First-principles data

Within r2SCAN, LiTaO3 (space group R-3c, #167) is found to have an elastic constant (C11) of 308 GPa, an elastic constant (C12) of 68.1 GPa, an elastic constant (C13) of 109 GPa, an elastic constant (C33) of 301 GPa, an elastic constant (C44) of 125 GPa and an elastic constant (C14) of -35.8 GPa. Within r2SCAN shifted to the HSE06 gap, Cd2RhNpO8 (space group Cmmm, #65) is found to have a refractive index at 589 nm (along a) of 3.52, a refractive index at 589 nm (along b) of 2.37 and a refractive index at 589 nm (along c) of 2.97. Hf2BiAs (space group P6_3/mmc, #194) was studied in r2SCAN, where its wavelength (dip in reflectance) equals 630 nm and its reflectance (dip in reflectance) equals 42 %. Within r2SCAN, LaIr2SnSb (space group P4/nmm) is found to have an interband ε2 (0.5 eV) of 42, an interband ε2 (0.75 eV) of 32, an interband ε2 (1 eV) of 25, an interband ε2 (1.25 eV) of 22, an interband ε2 (1.5 eV) of 17 and an interband ε2 (2 eV) of 12.